First-principles data

[MS1] Ti2RuSi2, (100) film, about 9 Å thick (on the ordered crystal's own axes), with Ta for the outermost Ti: near-Fermi-level density of states (DOS, window half-width ≈ 0.2 eV) = 0.444 states/eV per atom
[r²SCAN+D4] Ag2InGaSe2Te2 (No. 5), (100) surface plane, t_film = 6.2 Å (remark: doubtful: the cells may differ in a second way, such as a distortion that only some of them made, so their differences needn't come from the stated change): electron affinity χ = 4.4 eV
[r²SCAN+rVV10] Rh5NiAl4 (No. 123), (110) surface plane, t_film = 8.4 Å: computed bandgap = 0.0 eV
[vdW-DF2] Ba4Mg5Y, (110) slab, ~12 Å thick, indexed on the ordered crystal's axes, outermost Ba replaced by Ca: computed bandgap = 0.0 eV
[HSE06] CuSiF6 (P-1): highest spin magnetic moment among all atomic sites = 0.873 Bohr magnetons
[HSE03+SOC] In3Te (No. 166), (11-20) surface plane, t_film = 8.2 Å: computed bandgap = 0.0 eV
[r2SCAN] Ba2YPd3Sb4 (No. 21), point defect Sn_Sb (site 2 of 3), site fraction 1/12: near-Fermi-level density of states (DOS, window half-width ≈ 0.4 eV) = 0.372 states/eV per atom
[r2SCAN] TlCoF6 (No. 148), point defect Ge_Tl, site fraction 1/4: lattice constant a = 5.069 Å, cell length c = 14.14 Å, average of the 6 shortest interatomic distances from the doping site = 1.817 Å, relative change in volume per atom = -2.346 %
[HISS+SOC] Cu2AlBSe4 (No. 82), (100) surface plane, t_film = 13.4 Å (remark: doubtful: it includes the strain energy of another functional's geometry): specific surface energy = 1.0 J/m²
[HSE06] anticotunnite Li2O, (001) surface plane, t_film = 14.6 Å: mean distance to the closest neighbouring atom = 1.901 Å, film thickness t from the outermost nuclear positions = 13.52 Å, shortest interatomic distance d_min = 1.821 Å
[HISS] SrCa5Se6 (No. 12): computed smallest direct gap = 4.120 eV, hole eff. mass (directional harmonic avg.) = 0.422 m₀
[rVV10] Ta2Mo3S5Se5 (No. 1), point defect Cr_Mo (next to 4 S and 2 Se), site fraction 1/6: ΔE_sub = 0.8 eV
[PBEsol+D3] RbSnCl3 (P21/m): computed bandgap = 3.0 eV
[HSE06] Ba4GaO (No. 31), neutral point defect V_O, supercell size: 24 atoms: near-Fermi-level density of states (DOS, window half-width ≈ 0.4 eV) = 0.745 states/eV per atom
[HSE06] Cr2RhN (No. 160), (11-20) surface plane, t_film = 8.0 Å: near-Fermi-level density of states (DOS, window half-width ≈ 0.2 eV) = 0.510 states/eV per atom
[MS1] LaSAt (R-3m), As substituting for S, 1 in 8 (remark: doubtful: it includes the strain energy of another functional's geometry): ΔE_sub = 3.2 eV
[MACE-MPA-0 (machine-learned potential)] V6BC3 (No. 12): ΔH_f = -0.5 eV/atom
[HSE06] Ba2SrV2O8 (No. 166), neutral point defect Sr_Ba, 26-atom supercell, referenced to the pure elements (remark: doubtful: it includes the strain energy of another functional's geometry): E_f = 0.2 eV
[r²SCAN+D3(BJ)] TaMo3S4Se4 (Pm): ΔH_f = -1.0 eV/atom
[PBEsol] Rb2NiBr5 (I4mm), (100) surface, 14.9 Å film: computed bandgap = 0.3 eV
[r²SCAN0] UO2F2 (No. 166): computed maximum gap around the Fermi energy = 5.921 eV, computed energy gap between occupied and unoccupied states = 5.921 eV
[r²SCAN+SOC] TaCo2P2 (P-3m1), As substituting for P, 1 in 12: near-Fermi-level density of states (DOS, window half-width ≈ 0.4 eV) = 0.545 states/eV per atom
[HSE06] Cs2MgFeC6N6 (No. 225), neutral point defect V_N, supercell size: 32 atoms: computed energy gap between occupied and unoccupied states = 1.956 eV, M_tot per cell = 1 Bohr magnetons, highest spin magnetic moment among all atomic sites = 0.485 Bohr magnetons
[rVV10] L12 Pt3Sn: near-Fermi-level density of states (DOS, window half-width ≈ 0.4 eV) = 0.343 states/eV per atom
[HSE06+D3(BJ)] Mo3VS6Se2 (No. 8), neutral point defect v_Se (site 2 of 2), 24-atom supercell, referenced to the pure elements (remark: doubtful: it includes the strain energy of another functional's geometry): E_f = 3.6 eV
[HSE06] BaIrSnGe (No. 129), point defect Pt_Ir, site fraction 1/8: near-Fermi-level density of states (DOS, window half-width ≈ 0.4 eV) = 0.374 states/eV per atom
[PBEsol] KGaCr2O8 (No. 12), neutral point defect K_i, supercell size: 36 atoms: computed maximum gap around the Fermi energy = 2.309 eV, computed energy gap between occupied and unoccupied states = 0.000 eV
[PBEsol] NbMnFeAl (F-43m), V substituting for Nb, 1 in 8: ΔE_sub = -0.1 eV
[optB86b-vdW] CeMo2CSi2 (No. 123), point defect As_Si, site fraction 1/8 (remark: doubtful: it includes the strain energy of another functional's geometry): ΔE_sub = 0.2 eV
[SOGGA11] MnPt2Ni5 (No. 47): near-Fermi-level density of states (DOS, window half-width ≈ 0.4 eV) = 1.560 states/eV per atom, spin polarisation near the Fermi level = -10.35 %, highest spin magnetic moment among all atomic sites = 2.995 Bohr magnetons
[PBEsol] RbIn4 (No. 139), neutral point defect V_In (5-fold site), supercell size: 25 atoms: near-Fermi-level density of states (DOS, window half-width ≈ 0.4 eV) = 0.426 states/eV per atom
[r2SCAN] Sr2Rh5Ge4 (No. 69), neutral point defect V_Rh (site 3 of 3), supercell size: 33 atoms: near-Fermi-level density of states (DOS, window half-width ≈ 0.4 eV) = 0.384 states/eV per atom